Q: What does ωB97M-V/SMD//B3LYP-D4 with no outer waters give for the [Fe(C2H8N2)3]³⁺ complex in water (octahedral, doublet, ligand bound by 6 amine N; ligand, in any protonation state: ethylenediamine)?
A: The intrinsic atomic orbital partial charge on iron is 1.32 e, the mean intrinsic atomic orbital charge per ethylenediamine ligand is 0.56 e, the maximum hydrogen IAO charge is 0.348 e and the spin population on Fe is 1.11.

Q: What does ωB97M-V/SMD//B3LYP-D4 with no outer waters give for [Fe(H3SiO4)(OH)(H2O)4] (solvent: water) (octahedral, quintet, ligand bound by 1 O, protonated at O ×3; ligand, in any protonation state: silicate)?
A: The intrinsic atomic orbital partial charge on iron is 1.41 e, the IAO charge on the H3SiO4 ligand is -0.90 e, the mean IAO fragment charge per aquo ligand is 0.05 e, the IAO charge on the hydroxide ligand is -0.69 e, the maximum hydrogen IAO charge is 0.430 e and the spin population on Fe is 3.77.